Calculations on CaLaCu4Ge4 [C2/m] with PET-OMAD-S (machine-learned potential) yield a volume of 17.3 Å³/atom.

Calculations on In2GaAs3 [I-4m2] (+3% biaxial strain in the (001) plane) with PET-OMAD-S (machine-learned potential) yield a volume of 27.0 Å³/atom.